First-principles data

[HSE06-D3(BJ)//r2SCAN+rVV10] otherwise clean silicon (001)-(2×1) surface, reaction SiH3* → SiH2* + H* (decomposition of an adsorbed fragment; the group's H moves to a surface Si atom that is bonded to its site, and its Si atom bonds to a surface Si atom that is bonded to its site) at neighbouring atoms of two dimers in one row (Si-SiH3 and Si-H), slab model with a 2.36 nm² lateral cell (remark: not checked against measurements): ΔE to the best-site product found = -0.87 eV
[optB88-vdW//rev-vdW-DF2] the reaction CNC(CH3)NC* + O* → CNC(CH2)NC* + OH* on Co(0001) (remark: the same calculation in rev-vdW-DF2 missed its lab check): ΔE‡ from the separately adsorbed reactants = 1.39 eV
[PBEsol ΔSCF on r2SCAN+rVV10 geometries] am-Al2O3 with a surface F concentration of 7.2 at./nm², O atom (bonded to N, and to Al of the surface) of intact adsorbed N2O, θ = 0.90 nm⁻² (remark: not checked against measurements; one small patch, and a learned potential made the glass; the surface is metastable, as it has a lower form): O 1s binding energy shift relative to O bonded to N in gas-phase N2O = 0.86 eV
[RPBE//r2SCAN+rVV10] initially unpassivated molybdenum (100) surface with fluorine adsorbed to an areal density of 15.2 atoms/nm², removal of one surface atom as MoF4(g), periodic surface cell, 0.79 nm² in area (remark: not checked against measurements; an upper bound; r2SCAN+rVV10's magnetism here may be an artefact): E_rem, lowest value among the sites found, any ligands sourced from the surface = 1.98 eV
[rev-vdW-DF2] CH2NH2(ads) → CHNH2(ads) + H(ads) on NiSi(111) with mixed Ni/Si termination (remark: not checked against measurements): ΔE_rxn (species adsorbed separately) = -0.14 eV
[LAK on r2SCAN geometries] InGaZnO4 (amorphous, quench rate = 270 K/ps), O atom (neighbours Ga at 1.96 Å (which has 4 O), Zn at 2.04 Å (4 O), Zn at 2.05 Å (4 O), In at 2.12 Å (5 O); 2.32 Å from the defect) at an O vacancy (charge +2; the missing O was bonded to 2 In and 1 Zn; nearest metals Zn at 2.0 Å, In at 2.5 Å, In at 2.6 Å, Zn at 2.8 Å and Zn at 3.0 Å) (remark: such values missed their lab check; a learned potential made the glass; includes a lasting rearrangement of the glass): ¹⁷O NMR quadrupolar coupling parameter C_Q = -2.07 MHz, quadrupole asymmetry parameter η = 0.45
[PBEsol on HSE06 geometries] beta-trisilicon tetranitride, C-vacancy pair (C_N–v_N), charge -1, spin 1/2, on the N site with 3 Si at a mean 1.73 Å and the N site with 3 Si at a mean 1.74 Å, about Cs symmetry, nucleus: Si with 2 N at 1.77 Å and 1 C at 1.78 Å, 3.0 Å from the atom with the most spin: spin density integrated over the atom's Voronoi cell = 0.124 electrons
[r2SCAN with HSE06 band edges] tetragonal lead(II) titanate in P4mm, interstitial Na atom (Na_i) (remark: a lower state may be missing): upper limit of the stable charge-state range = 1 e, lowest charge state that is stable = 0.00 e
[B3LYP-D4/C-PCM] Si(NH2)3-NHSiH3 + H3PO4 reaction in water (Si–N bond breaking, silicon nitride cluster model), plus 3 explicit H2O, etchant conc. 1 M, proceeding associatively (remark: this method missed its lab check; probably overstates the barrier, as another protonated group would leave first; ωB97M-V's Si-N barriers are far below those from measured etch rates): Gibbs free energy rise ΔG (25 °C, between the two barrier-defining points of ωB97M-V) = 41.1 kJ/mol
[HISS] vacant O site with NH introduced, near the interface of amorphous Al2O3 on amorphous InGaZn4O7, 0.1 Å deep in a-Al2O3, measured from interface 1 (remark: one site in one model; the passivant doesn't stay bonded at the defect; includes a wider rearrangement of the stack; the same calculation in HSE06 missed its lab check): defect level (+2/0) above E_V of a-InGaZn4O7 = 1.97 eV
[r2SCAN+rVV10//rev-vdW-DF2] the reaction Ti(NH)F4* → Ti(NH)F3* + F* on N/Ti-terminated TiN(100) (remark: the same calculation in rev-vdW-DF2 missed its lab check): activation energy (E_a) relative to the adsorbed reactant state = 1.33 eV
[rev-vdW-DF2] OH-terminated amorphous SiO2 (4.1 OH nm⁻²), band of the Si-O stretch of O bonded to Hf and Si (the lower in wavenumber of 2 such; one mode per cell) at the reacting site after the step O-H* + O-Hf(C5H5)(NMe2)2* → (O)2Hf(C5H5)(NMe2)* + HNMe2 (earlier: HfCp(NMe2)3 binds at O-H and loses NMe2 as HNMe2), computational cell 1.5 nm² in area (remark: one small patch, and a learned potential made the glass; the product may have lower forms): avg. bond length (stretching bonds) = 1.632 Å